At the r²SCAN with semicore states level, a Ga atom (bonded to 4 O at 1.82 to 1.89 Å) in InGaZnO4 (amorphous, quench rate = 270 K/ps) (quenched, defect-free, sample ID 7) (remark: such values missed their lab check; a learned potential made the glass) shows a C_Q(⁷¹Ga) of -18.6 MHz. At the PBEsol ΔSCF on r²SCAN+rVV10 geometries level, a C atom (in C2H5; bonded to 2 H and C, and to Al of the surface) of reacted ZnEt2 (split into C2H5Zn (on O) and C2H5 (on Al)) on a-Al2O3 (7.2 OH/nm²) (adsorbed at an areal density of 0.45/nm²) (remark: not checked against measurements; one small patch, and a learned potential made the glass; the surface is metastable, as it has a lower form; other products may be lower) shows a core-level C 1s binding-energy shift (relative to C bonded to 2 H, C and Zn in gaseous ZnEt2) of -1.45 eV. According to r²SCAN on r²SCAN+rVV10 geometries, intact adsorbed HfBr4 on CH3-terminated amorphous SiO2 (4.1 Si-CH3 nm⁻²) (adsorbed at an areal density of 0.69/nm²) (remark: one small patch, and a learned potential made the glass) has an adsorption-induced vacuum level shift ΔE_vac (relative to the surface without adsorbate) of 1.12 eV. At the DFT (r2SCAN) level, an O atom (bonded to 1 In and 2 Ga at 1.85 to 2.17 Å) in amorphous In-Ga-Zn-O (In:Ga:Zn = 1:3:2) (quenched, defect-free, sample ID 1) (remark: such values missed their lab check; a learned potential made the glass) shows a ¹⁷O C_Q of 5.06 MHz and a quadrupole asymmetry parameter η of 0.45. At the hybrid DFT (HSE06) level, a Ga dopant on an Y site (Ga_Y) in bixbyite Y2O3 (at the 8a Wyckoff position with 6 O nearest neighbours, average distance 2.28 Å) (remark: the host's gap may be too narrow) shows a (2−/0) defect level above the top of the valence band of 4.62 eV and a (2−/0) defect level below the bottom of the conduction band of 1.03 eV. According to transition-state theory on rev-vdW-DF2//r²SCAN+rVV10, the reaction HfCp(NMe2)3 → Hf(C5H5)(NMe2)2* + NMe2* (HfCp(NMe2)3 = (cyclopentadienyl)tris(dimethylamido)hafnium) at a full inhibitor layer of butanoic acid (bound by nPrCOOH → C4H7O* + O* + ½ H2; 4.0 per nm²) on clean tungsten (110) surface (in-plane cell area 1.48 nm², pressure of the gas 10 Pa) (remark: not checked against measurements; from a constrained structure, not a true saddle; the final products' energy is unknown; with estimated vibrations) has a base-10 logarithm of the per-site net rate in s⁻¹ at 150 °C, assuming no competing reactions of -37.8, a base-10 logarithm of the per-site net rate in s⁻¹ at 250 °C, assuming no competing reactions of -31.9 and a base-10 logarithm of the per-site net rate in s⁻¹ at 350 °C, assuming no competing reactions of -27.9. According to r²SCAN+rVV10, a rutile-based superlattice of TiO2 and SnO2 layered parallel to the (100) plane (2 and 1 cation planes in turn, stress-free, space group Pnn2) (remark: not checked against measurements; the rutile cell can't hold a distortion that may lower it) has a normalised weight w_O at the valence band edge of 0.99, a relative contribution of Ti orbitals to the CB edge of 0.85, a relative contribution of O orbitals to the CB edge of 0.09 and a relative contribution of Sn orbitals to the CB edge of 0.06. At the HSE06 ΔSCF on r²SCAN geometries level, an O atom (of a hydroxyl; neighbours Ga at 1.89 Å (which has 4 O), In at 2.30 Å (6 O), In at 2.46 Å (5 O); H at 0.980 Å; 0.98 Å from the defect) at interstitial H (charge -1; as a hydroxyl; nearest metals Ga at 2.4 Å, In at 2.6 Å, In at 2.7 Å, Ga at 2.8 Å and Ga at 2.9 Å) in amorphous In-Ga oxide (In:Ga = 1:1) (remark: a learned potential made the glass; the structure isn't a minimum in HSE06; metals trap two of the electrons, and in HSE06 such forms are almost never as stable as charge +1; includes a lasting rearrangement of the glass; without the cell's charged background, about 0.2 eV higher per unit of positive charge) shows an O 1s XPS binding energy shift vs. the mean over O atoms in the defect-free film of 2.24 eV. According to ωB97M-V//ωB97X-D3(BJ), the gas-phase ligand exchange Cu(acac)2 + SiH2Cl2 → CuH(acac) + SiHCl2OC(CH3)(CHC(CH3)(O)) (acac: acetylacetonate) has an Eckart tunnelling correction κ for the highest-energy TS at 100 °C of 1, an Eckart tunnelling correction κ for the highest-energy TS at 200 °C of 1, an Eckart tunnelling correction κ for the highest-energy TS at 300 °C of 1 and an Eckart tunnelling correction κ for the highest-energy TS at 400 °C of 1. According to HSE06-D3(BJ)//r²SCAN+rVV10, the etch step (*Si)3Si(CH3) + HF(g) → (*Si)2SiF(CH3) + *SiH (HF breaking the Si-Si back bond) on Si(111), with one CH3 on each top Si atom (1.15 nm² cell) (remark: r2SCAN+rVV10 missed its lab check on barriers; a lower path may exist) has an E_act (adsorbed reactants → TS) of 2.57 eV, a transition-state energy relative to the separated reactants of 2.43 eV and an activation energy of the reverse reaction of 2.11 eV. At the r²SCAN+rVV10 level, an isolated slab with 4 metal-atom layers built from bulk ferroelectric Pca21 ZrO2 in the (101) orientation (polar axis along c, 1×2 supercell, 1 O²⁻ transferred from the negative to the positive surface per 74 Å²) (remark: the same calculation in HSE06 missed its lab check; it may have no barrier to the lower form; only metastable; the k-mesh can miss a band edge) shows an E_vac − E_VBM(bulk) at the positive polar surface of 6.85 eV and a bulk-referenced IP on the negative side of the polarization of 6.88 eV. At the r²SCAN-D4//ωB97X-D3(BJ) level, the dipolar dissociation (DD) channel e⁻ + TaCl2Br3 → Cl⁻ + [TaClBr3]⁺ + e⁻ (gas phase) (remark: not checked against measurements) shows a 0 K thermochemical threshold energy of 6.94 eV. At the DFT (LDA) level, Mg/Ti co-doped rocksalt Al0.67Sc0.33N with 2.08% Mg and 2.08% Ti on the cation sites (fully relaxed, single Al30Sc16TiMgN48 SQS) (remark: not checked against measurements) shows a lattice parameter a of 4.185 Å. According to scalar-relativistic LDA, a neutral Al atom interacting with a neutral Ti atom in vacuum (zero of energy at infinitely separated atoms, lowest electronic state obtained) (remark: not checked against measurements) has an interatomic potential energy U(r) at r = 1.6 Å of 3.861 eV, an interatomic potential energy U(r) at r = 1.8 Å of 0.758 eV, an interatomic potential energy U(r) at r = 2 Å of -1.055 eV and an interatomic potential energy U(r) at r = 2.2 Å of -2.042 eV. At the rev-vdW-DF2 level, subsurface interstitial H under the Pd(111) surface (1.7 H atoms/nm², most stable site 2.15 to 4.3 Å deep) shows a H local vibrational mode (LVM) frequency, lowest of three, host frozen of 348 1/cm, a ν_mid(H) (middle of 3 modes, fixed host) of 361 1/cm and a ν_max(H) (highest of 3 modes, fixed host) of 389 1/cm. At the PBE0-D3(BJ)//ωB97X-D3(BJ) level, the bimolecular gas-phase insertion step SiH2 + SiCl(CH3)3 → CH3SiH2SiCl(CH3)CH3 shows a ΔH_rxn at 298 K of -232.6 kJ mol⁻¹.